DFT results

tetragonal Ba4Sb2F (I4/mmm) was studied in r²SCAN+rVV10, where its (ρλ)_max (worst transport axis) equals 53.7 ×10⁻¹⁶ Ω m².